Compound	Functional	Remark	Static dielectric constant
amorphous Si86Al14 oxide	r²SCAN	a learned potential made the glass	4.11